First-principles data

1. O3 adsorbed on chlorinated monoclinic HfO2(-111), with 2.3 terminal Cl and 6.9 bridging Cl per nm², coverage 0.76 per nm², reacted: split into O2Cl (with Cl from the surface, unbound) and O (on Hf), 1 O-O bond opened: RPBE-D3//r2SCAN+rVV10 (remark: not checked against measurements; other products may be lower) energy of reactive adsorption from the gas phase, negative for exothermic adsorption -0.10 eV
2. two-atom system of uncharged Cu and Y in free space, lowest potential curve found, separated-atom asymptote set to zero: scalar-relativistic Hartree-Fock (remark: not checked against measurements) interaction energy at a separation of 1.2 Å 47.16 eV, interaction energy at a separation of 1.3 Å 30.70 eV, interaction energy at a separation of 1.4 Å 20.28 eV, interaction energy at a separation of 1.5 Å 13.68 eV, interaction energy at a separation of 1.6 Å 9.453 eV, interaction energy at a separation of 1.8 Å 4.866 eV
3. shandite-type Sn2Ni3S2 in R-3m, No. 166, cell and coordinates from the r²SCAN meta-GGA: r2SCAN with spin–orbit coupling ballistic conductance per unit area across the (0001) plane 0.296 ×10¹⁵ S/m², ballistic conductance per unit area across the (10-10) plane 0.427 ×10¹⁵ S/m², ballistic conductance per unit area across the (11-20) plane 0.423 ×10¹⁵ S/m², ballistic conductance per unit area across the (10-11) plane 0.411 ×10¹⁵ S/m²
4. monoclinic (P21/c) HfO2 with Lu on 6.25% of the cation sites and Nb on 6.25% of the cation sites, stress-free, one quasi-random Hf28Lu2Nb2O64 cell: LDA one third of the trace of the static dielectric tensor at fixed strain 18.2, smallest principal static relative permittivity, strain-clamped 14.7, intermediate principal static κ at fixed strain 19.0, highest principal static k value at fixed strain 21.0
5. Ta in place of one Mo atom in the top plane of the Mo(110) surface: RPBE on rescaled rev-vdW-DF2 geometries (remark: the same calculation in rev-vdW-DF2 missed its lab check on pure metals; run without spin, though it may be magnetic) formation energy of substitutional Ta on the Mo site (referenced to the elemental solids) -0.50 eV, segregation energy relative to the equivalent site 4.4 Å below the surface (negative if this site is favored) 0.03 eV
6. zinc-blende ZnS(110), with one H2S for each top Zn, a third of them split into SH and H, surface Zn atom (bonded to 4 S; 2.0 Å below the surface's top heavy atom; one of 6 alike): r2SCAN ΔSCF on r2SCAN+rVV10 geometries (remark: its lab check passed, but had no case like this; the surface is metastable, as it has a lower form) Zn 2p3/2 binding energy shift relative to the substrate peak 0.08 eV, Zn 2p3/2 initial-state shift vs. the substrate line -0.08 eV, final-state relaxation term in BE(Zn 2p3/2) − BE(substrate Zn 2p3/2) 0.16 eV
7. Bi-doped Si (Fd-3m, 3.12 at.% substitutional Bi, 1.5×10²¹ cm⁻³), periodic dopants in charge state q = 0, undoped lattice parameters from r2SCAN: r²SCAN (remark: not checked against measurements) Δ(E_F − E_CBM) on switching on spin-orbit coupling for the pristine host in the rigid-band approximation (RBA) at the same n-type carrier density 0.000 eV
8. an isolated pair of neutral Ni and Sb atoms, lowest electronic state found: scalar-relativistic r2SCAN energy gap between the two lowest electronic configurations found at 0.3 Å 0.52 eV, energy gap between the two lowest electronic configurations found at 0.7 Å 0.48 eV, energy gap between the two lowest electronic configurations found at 0.9 Å 0.52 eV, energy gap between the two lowest electronic configurations found at 1.1 Å 0.35 eV, energy gap between the two lowest electronic configurations found at 1.2 Å 0.40 eV, energy gap between the two lowest electronic configurations found at 1.4 Å 0.42 eV
9. amorphous SiO2 with 4.1 OH/nm², reaction [C6H5N]H* + MoO2Cl2 → [C6H5N]MoO2Cl* + HCl at a full inhibitor layer of aniline (bound by aniline + OH* → C6H6N* + H2O; 3.4 per nm²), lateral cell area 1.45 nm², under 10 Pa of gas: transition-state theory on optB88-vdW//r2SCAN+rVV10 (remark: not checked against measurements; one patch of a glass that a learned potential made; the slab has a lower form; with estimated vibrations) lg(r_net / s⁻¹) per site, competing pathways excluded, T = 250 °C -10.8, lg(r_net / s⁻¹) per site, competing pathways excluded, T = 400 °C -8.4, lg(r_net / s⁻¹) per site, competing pathways excluded, T = 550 °C -6.9
10. the gas-phase dissociation Mo(NtBu)Cl2 → MoCl2 + NtBu: r2SCAN-D4//ωB97X-D3(BJ) (remark: not checked against measurements) bond strength (BDE, 0 K) 4.86 eV
11. amorphous HfO2 capacitor with TiN(001) electrodes, O atom (bonded to 4 Hf at 2.04 to 2.83 Å; 2.6 Å from the defect's centre; 4.5 Å into the amorphous HfO2 from the electrode's outer plane) at an O vacancy (4.3 Å into the amorphous HfO2 from the electrode's outer plane) in a stack: LAK ΔSCF on r2SCAN geometries (remark: atoms' shifts narrowly missed their lab check; one small model of the interface; the stack has a lower, rebuilt form; the shift's zero is unsure by a few tenths of an eV) O 1s binding energy minus its average over sites 3 to 5.5 Å from the metal in amorphous HfO2 without the defect -0.20 eV
12. corundum-type Ga2O3, carbon-for-oxygen substitution (C_O), q = +4, C relaxed into a vacancy–C_i-like complex, phonon–electron scattering omitted, n_def = 1 × 10^20 cm^-3: r2SCAN + T-matrix and Boltzmann transport (remark: this method missed its lab check on dopants that give free carriers) ⟨τ_ph-def⁻¹⟩ at 1.5 THz (mass difference only) 0.00068 ns⁻¹, ⟨τ_ph-def⁻¹⟩ at 2 THz (mass difference only) 0.0021 ns⁻¹, ⟨τ_ph-def⁻¹⟩ at 3 THz (mass difference only) 0.0091 ns⁻¹, ⟨τ_ph-def⁻¹⟩ at 4 THz (mass difference only) 0.024 ns⁻¹, ⟨τ_ph-def⁻¹⟩ at 6 THz (mass difference only) 0.020 ns⁻¹, ⟨τ_ph-def⁻¹⟩ at 8 THz (mass difference only) 0.26 ns⁻¹
13. bare Ge(100), with buckled dimers (p(2×2)), N atom (in C6H18HfN3; bonded to 2 C and Hf, and to Ge of the surface) of the adsorbed product of the step Hf(NMe2)4 → Hf(NMe2)3* + NMe2*, coverage 0.78 per nm²: r2SCAN+rVV10 (remark: the product may have lower forms) length of the N–C bond 1.47 angstrom, length of the N–Hf bond 2.23 angstrom, N–Ge bond length to the surface 2.03 angstrom, Δz above the uppermost heavy atom of the adsorbate-free surface 1.2 angstrom
14. cubic SnCu4Sc in F-43m, No. 216, cell and coordinates from the r²SCAN meta-GGA: HSE06 (remark: the lattice has imaginary phonons at 295 K in one or more functionals) ρ₀λ figure of merit in the constant-mean-free-path approximation 12.4 ×10⁻¹⁶ Ω m²
15. two-atom system of uncharged Ca and V in free space, most stable electronic state found within the spin-unrestricted approach: scalar-relativistic MP2 (remark: unlike r2SCAN's) net unpaired electron count at an internuclear distance of 1.3 Å 1, net unpaired electron count at an internuclear distance of 1.5 Å 1
16. substitutional nitrogen impurity (N_O) in amorphous In-Ga-Zn-O of composition In:Ga:Zn = 5:1:6, O site, first coordination shell in the undefected structure: 3 In at 2.14, 2.20, 2.21 Å: HSE06 (relaxed in HSE06) (remark: a learned potential made the glass; not checked against measurements, and a related check on crystals missed; one site in one model) incorporation energy of ½N2 into the O vacancy (initial charge 0, final charge -1, Fermi energy at the CBM, negative if exothermic) 1.72 eV, incorporation energy of ½N2 into the O vacancy (initial charge +2, final charge -1, Fermi energy at the CBM, negative if exothermic) 1.98 eV
17. amorphous In-Ga-Zn-O (In:Ga:Zn = 2:1:1), O atom (bonded to 1 In and 2 Ga; 3.84 Å from the defect) at interstitial H (charge +1; as a hydroxyl; nearest metals In at 2.4 Å, In at 2.5 Å, Ga at 2.6 Å, In at 2.8 Å and In at 3.0 Å): LAK on r2SCAN geometries (remark: such values missed their lab check; a learned potential made the glass) ¹⁷O C_Q 4.58 MHz
18. breaking of the boron–oxygen bond of B(OH)F–OSi(OH)3, a molecular model of borosilicate glass, by the F⁻ anion in water, extra explicit waters: 3, etchant: 1 M, mechanism: associative: DLPNO-CCSD(T)/CBS//B3LYP-D4 plus ωB97M-V/SMD solvation (remark: this method missed its lab check; no saddle was found, so a constrained structure stands in for it) ΔG‡(TS2) with respect to the separated reactants for B–O bond scission at 25 °C 65.0 kJ/mol
19. thin melt-and-quench MoO2 overlayer on the (211) surface of bcc Mo, layer areal density 41 atoms/nm², average of 2 samples, 146 Å² in-plane cell: r2SCAN + Boltzmann transport (remark: this method missed its lab check; a learned potential made the layer; a lower electronic state was found but not used) surface diffuseness 1 − p (0 = fully specular) 0.690, current-direction-averaged slope of film resistivity versus inverse thickness per surface, thick-film limit 7.92 μΩ cm nm, Δρ·d per surface, thick-film limit, I ∥ [1-1-1] 6.58 μΩ cm nm, Δρ·d per surface, thick-film limit, I ∥ [01-1] 9.25 μΩ cm nm
20. wurtzite-type CoO(0001) surface with a bridging OH coverage of 5.7 nm⁻² (model of the native oxide of Co), reaction pyridine → C5H4N* + H* (by C-H scission), lateral cell area 1.40 nm², under 10 Pa of gas: transition-state theory on r2SCAN+rVV10 (remark: this method missed its lab check on sticking probabilities; a lower path may exist; other bonds change too) log10 of the rate constant of the reverse reaction in s⁻¹ at 250 °C 8.5
21. the reaction SiHI2* → SiI2* + H* on Si-terminated tetragonal WSi2(112): optB88-vdW//rev-vdW-DF2 (remark: the same calculation in rev-vdW-DF2 missed its lab check; no saddle, as the path falls straight to the products) top of the proposed energy profile, referenced to the adsorbed reactant 0.38 eV
22. a-Si3N4 with 4.3 NH2/nm² and 4.3 NH/nm², In atom (in C2H6In; bonded to 2 C, and to 2 N of the surface) of reacted InMe3 (split into C2H6In (on N) and CH3 (on Si)), coverage 0.86 × 10¹⁴ cm⁻²: HSE06 ΔSCF on r2SCAN+rVV10 geometries (remark: not checked against measurements; one small patch, and a learned potential made the glass; the surface is metastable, as it has a lower form; other products may be lower) In 3d5/2 core-level shift vs. In bonded to 3 C in gas-phase TMIn -1.42 eV
23. gaseous BF3⁺, doublet, cation of: boron trifluoride: ωB97X-D3(BJ) harmonic frequency ω_1 (of 6 modes, lowest first) 374 cm⁻¹, harmonic frequency ω_2 (of 6 modes, lowest first) 404 cm⁻¹, harmonic frequency ω_3 (of 6 modes, lowest first) 525 cm⁻¹, harmonic frequency ω_4 (of 6 modes, lowest first) 673 cm⁻¹, harmonic frequency ω_5 (of 6 modes, lowest first) 863 cm⁻¹, harmonic frequency ω_6 (of 6 modes, lowest first) 1719 cm⁻¹
24. CHC overlayer on Ir(111), supercell area of 1.03 nm²: optB88-vdW//rev-vdW-DF2 (remark: the surface itself rearranges; at best metastable in rev-vdW-DF2; a forced packing, past saturation) integral formation energy per adsorbate at 9.7 nm⁻², CH4(g)/H2(g) references 3.69 eV
25. gas-phase reaction TaH(OEt)4 → Ta(OEt)3 + EtOH: PBE0-D3(BJ) magnitude of the imaginary frequency at the transition state 1179 cm⁻¹, Ta···H separation in the TS structure for the bond undergoing scission 1.903 angstrom, Ta···O separation in the TS structure for the bond undergoing scission 2.141 angstrom, forming O-H bond length in the transition state 1.203 angstrom
26. Pt in Fm-3m, free-standing 1.48 nm diameter [100] nanowire, 45 atoms per repeat, 300 K, current along the wire, by projection on atomic spheres: GGA-PBEsol (remark: the k-mesh may miscount a channel) G_undercoordinated/G_total (ballistic) 52.0 %
27. gas-phase reaction Ru(C6H6) + Si(OH)4 → RuH(OSi(OH)3)(C6H6), second reactant: a molecular model of a silanol, in a model with no Si-H; surface modeled: silica: ωB97X-D3(BJ) H–O interatomic distance for the bond undergoing reaction in the second reactant 0.96 angstrom, Mayer bond order of the reacting H-O bond in the second reactant 0.94
28. amorphous Ga-Zn mixed oxide with a molar Ga-to-Zn ratio of 1:5, Zn atom (bonded to 3 O and 1 H; to 4 O without the defect; 1.78 Å from the defect) at an O vacancy holding one H (charge -1; as H on metal; the missing O was bonded to 1 Ga and 3 Zn; nearest metals Zn at 1.4 Å, Zn at 1.9 Å, Zn at 2.0 Å, Ga at 2.3 Å and Zn at 3.3 Å): r²SCAN (remark: not checked against measurements; a learned potential made the glass; it may ionize in a larger cell; metals trap two of the electrons, and in HSE06 such forms are almost never as stable as charge +1; without the cell's charged background, about 0.2 eV higher per unit of positive charge; with the core hole its sign may differ) initial-state contribution to the Zn 1s binding energy shift from the average over Zn atoms in the defect-free film 0.34 eV, initial-state Zn 1s core-level binding energy shift relative to the same atom in the defect-free structure 0.50 eV
29. one Zn atom on free-standing monolayer 1H-MoS2 with three empty S columns about one ring, where it lands: r2SCAN+rVV10 (remark: this method missed its lab check) distance from the sheet's mid-plane 2.02 angstrom
30. C(CC)CHCH(O)CHCH ring adsorbed on Ru(10-11): rev-vdW-DF2 smallest bond length between C of the adsorbate and Ru of the surface 2.06 angstrom, smallest bond length between O of the adsorbate and Ru of the surface 2.07 angstrom, maximum C-C bond length within the adsorbate 1.53 angstrom, adsorbate C–O bond length 1.45 angstrom
31. gas-phase ion-pair formation e⁻ + MoCl2(NCMe)2 → MoCl(NCMe)2⁺ + Cl⁻ + e⁻, NCMe: acetonitrile: B2GP-PLYP-D3(BJ)//ωB97X-D3(BJ) (remark: not checked against measurements) thermochemical onset at 0 K 6.15 eV
32. tetragonal (P42/nmc) Hf0.5Zr0.5O2 with Sn on 6.25% of the cation sites and uncompensated vacancies on 1.56% of the O sites, stress-free, one quasi-random Hf15Zr15Sn2O63 cell: r2SCAN+rVV10 average volume per cation 33.47 Å^3